Calculated properties

Compound & Symmetry & Case & Method & Remark & Result \\
\hline
Zn2SnSiAs4 & I-4 & Se on As's site & the study of a defect in HSE06 (with r²SCAN's lattice and size correction) & - & depth of the deepest CTL from the closest band edge (HSE06 hybrid functional) 0.01 eV; Se donor level below the conduction band minimum (HSE06) 0.01 eV \\
tetragonal Ag$_3$Hg$_2$In$_3$Te$_8$ & P$\bar{4}$, tetragonal & $\mathrm{Zr_{In}}$ center & a hydrogen-like model (on r²SCAN's band mass) & a hydrogen-like estimate & depth of the deepest CTL from the closest band edge (HSE06 hybrid functional) 0.00 eV; Zr donor level below the conduction band minimum (HSE06) 0.00 eV \\
MoSeS & P-3m1 & Br on S's site & the study of a defect in HSE06 (with r²SCAN+rVV10's lattice and size correction) & - & depth of the deepest CTL from the closest band edge (HSE06 hybrid functional) 0.48 eV; Br donor level below the conduction band minimum (HSE06) 0.48 eV \\
trigonal Bi$_4$GeS$_7$ & P$\bar{3}$m1, trigonal & $\mathrm{Ti_{Ge}}$ center & the study of a defect in HSE06 (with r²SCAN+rVV10's lattice and size correction) & - & depth of the deepest CTL from the closest band edge (HSE06 hybrid functional) 0.48 eV \\
tausonite (strontium titanium trioxide) & - & $\mathrm{Co_{i}}$ center & the study of a defect in HSE06 (with r²SCAN's lattice and size correction) & - & depth of the deepest CTL from the closest band edge (HSE06 hybrid functional) 1.38 eV \\
Ca10AlTi8TaSi10O50 & P-1 & Zr on Al's site & the study of a defect in HSE06 (with r²SCAN's lattice and size correction) & - & depth of the deepest CTL from the closest band edge (HSE06 hybrid functional) 0.50 eV; Zr donor level below the conduction band minimum (HSE06) 0.50 eV \\
orthorhombic Sr$_2$OCl$_2$ & Ibam, orthorhombic & $\mathrm{F_{O}}$ center & a hydrogen-like model (on r²SCAN+rVV10's band mass) & a hydrogen-like estimate & depth of the deepest CTL from the closest band edge (HSE06 hybrid functional) 0.06 eV; dopant donor level below the CBM (HSE06) 0.06 eV \\
Al2BiAs & I-42d & Zr on Al's site & the study of a defect in HSE06 (with r²SCAN's lattice and size correction) & - & depth of the deepest CTL from the closest band edge (HSE06 hybrid functional) 0.48 eV; Zr donor level below the conduction band minimum (HSE06) 0.48 eV \\
high-temperature La$_2$WO$_6$ & - & $\mathrm{F_{O}}$ center & the study of a defect in HSE06 (with r²SCAN's lattice and size correction) & - & depth of the deepest CTL from the closest band edge (HSE06 hybrid functional) 0.66 eV; dopant donor level below the CBM (HSE06) 0.66 eV \\
monoclinic WO$_3$ (tungstia) & P2$_1$/c, monoclinic & $\mathrm{H_{i}}$ center & the study of a defect in HSE06 (with r²SCAN's lattice and size correction) & - & depth of the deepest CTL from the closest band edge (HSE06 hybrid functional) 0.26 eV; interstitial H donor level below the CBM (HSE06) 0.26 eV; formation energy of interstitial H⁺ at the valence band maximum (HSE06, relative to H$_2$ gas) -2.60 eV \\
monoclinic LuBiO$_4$ & P2/c, monoclinic & $\mathrm{Zr_{Lu}}$ center & a hydrogen-like model (on r²SCAN's band mass) & a hydrogen-like estimate & depth of the deepest CTL from the closest band edge (HSE06 hybrid functional) 0.00 eV; Zr donor level below the conduction band minimum (HSE06) 0.00 eV \\
clinopyroxene MgGeO3 & C2/c & Sc on Mg's site & a hydrogen-like model (on r²SCAN's band mass) & a hydrogen-like estimate & depth of the deepest CTL from the closest band edge (HSE06 hybrid functional) 0.08 eV; dopant donor level below the CBM (HSE06) 0.08 eV \\